DFT results

HSE06 hybrid DFT predicts that Li7SbTe2 (I4/mmm) has a calculated smallest valence-to-conduction band separation at the same k-point of 2.50 eV.
HSE06 hybrid DFT gives Zr2Li2CN2 (R-3m) a calculated smallest valence-to-conduction band separation at the same k-point of 1.39 eV.
HSE06 hybrid DFT predicts that HfCu3LiTe4 (P-43m) has a calculated smallest valence-to-conduction band separation at the same k-point of 2.62 eV.
HSE06 hybrid DFT predicts that BaGeN2 (Cmce) has a calculated smallest valence-to-conduction band separation at the same k-point of 3.47 eV.
r2SCAN+U gives Rh2O3(II)-type Ga2O3 (without spin polarization) a calculated smallest valence-to-conduction band separation at the same k-point of 3.42 eV. Measurements on Ga2O3 (β, C2/m) find a smallest direct gap of 4.9 eV (ARPES).
HSE06 hybrid DFT gives InNaCs2I6 (Fm-3m) a calculated smallest valence-to-conduction band separation at the same k-point of 1.57 eV.
r2SCAN meta-GGA predicts that Bi2SiO5 (C2) (without spin polarization) has a calculated smallest valence-to-conduction band separation at the same k-point of 3.36 eV.
r2SCANh gives LiBaSb (P63/mmc) a calculated smallest valence-to-conduction band separation at the same k-point of 1.67 eV, a mass per unit volume of 4.58 g/cm³ and a decomposition energy (negative if stable) of -68 meV/atom.
HSE06 hybrid DFT gives B2O3 (Ccc2) a calculated smallest valence-to-conduction band separation at the same k-point of 7.61 eV.
r2SCAN+D3 predicts that α-HfNI has a calculated smallest valence-to-conduction band separation at the same k-point of 2.08 eV.
r2SCAN+U+rVV10 gives MnLiBr3 (P6322) a calculated smallest valence-to-conduction band separation at the same k-point of 4.06 eV.
HSE06 hybrid DFT gives Na3SbS4 (I-43m) a calculated smallest valence-to-conduction band separation at the same k-point of 3.10 eV.